Ag1 Cu3 Pd2 (P4/mmm) was studied in optB86b-vdW, where its volume per atom equals 13.7 Å³ per atom.